{"compound": "bare Ir(111)", "system": "surface Ir atom (bonded to 9 Ir, and to O of the adsorbate; 0.1 Å above the adsorbate-free surface's top heavy atom; one of 3 alike) beside intact adsorbed RuO4, coverage 0.98 per nm²", "method": "PBEsol ΔSCF on r²SCAN+rVV10 geometries", "remark": "its lab check passed, but had no case like this; at best metastable, as a reacted form is lower", "Fermi-referenced Ir 4f7/2 XPS binding energy calibrated to a single measured peak [eV]": 60.99, "Ir 4f7/2 binding energy shift relative to the substrate peak [eV]": 0.18}